Task: estimate the DFT-PBE result for TaBe2 (Fd-3m).
Answer: density 9.53 g/cc, energy relative to the most stable decomposition products 33 meV/atom, cohesive energy 5.39 eV atom⁻¹ and total density of states (TDOS) at EF 0.52 per eV per atom
Experiment gives it a density of 8.95 g/cm³.

Task: estimate the r²SCAN+rVV10 result for Pd₃BrCl₅ (P1̄).
Answer: density 4.51 g/cc, energy relative to the most stable decomposition products 40 meV/atom and cohesive energy 2.99 eV atom⁻¹

Q: What does DFT-HSE06 give for ditellurium pentoxide (Te₂O₅) (P2₁)?
A: The theoretical minimum direct energy gap is 3.36 eV.

Q: What does DFT-r2SCAN give for TaNb₂Os₄Ir (Pm)?
A: The density is 17.58 g/cc, the cohesive energy is 7.84 eV atom⁻¹ and the total density of states (TDOS) at EF is 0.28 per eV per atom.

Q: What does DFT-r2SCAN give for ThTaN₃ (Pm3̄m)?
A: The density is 11.42 g/cc, the energy relative to the most stable decomposition products is 227 meV/atom and the cohesive energy is 7.14 eV atom⁻¹.

Task: estimate the DFT-HSE06 result for Cs₆Cd₂O₅ (C2/m).
Answer: theoretical minimum direct energy gap 2.85 eV

Task: estimate the DFT-r2SCAN result for Co₂Ni (Immm).
Answer: magnetic moment per atom 1.45 μB per atom

Q: What does DFT-r2SCAN give for NaGa₂H₇ (P2₁/c)?
A: The rigidity modulus is 3.6 GPa and the elastic modulus (E) is 9 GPa.

Q: What does r²SCAN+U give for CsV2O5 (Ama2)?
A: The formation enthalpy is -2.42 eV atom⁻¹.

Task: estimate the r²SCAN+U+rVV10 result for KVBr₃ (P6₃/mmc).
Answer: V/N 28.9 Å³ per atom

Task: estimate the DFT-PBE result for hexagonal antiperovskite Ba3SbN (P63/mmc).
Answer: V/N 33.7 Å³ per atom

Task: estimate the DFT-r2SCAN result for TiNiGa (P6̄2m).
Answer: largest local moment 0.16 μ_B, magnetization 0.09 T, magnitude of the spin polarisation of the Fermi-level density of states 51 % and energy change from FM to the most stable non-FM ordering 2 meV per magnetic atom

Q: What does DFT-PBE give for Sc₄Ir₂Ga₃ (P3̄m1)?
A: The formation enthalpy is -0.72 eV atom⁻¹.

Task: estimate the DD-r²SCANH with spin-orbit coupling result for RbBi₂IF₆ (Cmmm).
Answer: difference between the lowest direct and fundamental band gaps (E_dir − Eg) in DD-r2SCANH 0.23 eV

Q: What does r²SCAN+rVV10 give for Sr3Zn2O4I2 (I4/mmm)?
A: The formation enthalpy is -2.21 eV atom⁻¹.

Q: What does DFT-HSE06 give for vacancy-ordered double perovskite Cs₂PdI₆?
A: The theoretical VBM–CBM gap is 0.53 eV.

Q: What does r²SCAN+rVV10 give for NbAsTe (Immm)?
A: The K0 is 101 GPa.

Task: estimate the DFT-r2SCAN result for Li₃(CN₂)(N₃) (P1̄).
Answer: formation enthalpy -0.46 eV atom⁻¹

Task: estimate the r²SCAN linear response result for vanadium monoxide (VO) (C2/m).
Answer: width of the magnon spectrum calculated by linear response 370 meV, Weiss temperature from linear-response exchange parameters -1749 K, spin-wave velocity (linear response) 106.8 km/s and linear-response MFA antiferromagnetic transition temperature T_N 1378 K

Task: estimate the DFT-r2SCAN result for Sr2Cu3O4Cl2 (I4/mmm).
Answer: theoretical minimum direct energy gap 1.25 eV

Q: What does DFT-r2SCAN give for ScPt₂Zn (Fm3̄m)?
A: The magnetic moment per atom is 0.00 μB per atom.

Q: What does r²SCAN+rVV10 give for LiCu₃O₄ (C2/m)?
A: The magnetic moment per atom is 0.00 μB per atom.

Q: What does DFT-r2SCAN give for VOs2 (P-6)?
A: The magnetic moment per atom is 0.00 μB per atom.

Task: estimate the DFT-HSE06 result for NaV₂HSe₂ (C2/m).
Answer: V/N 18.4 Å³ per atom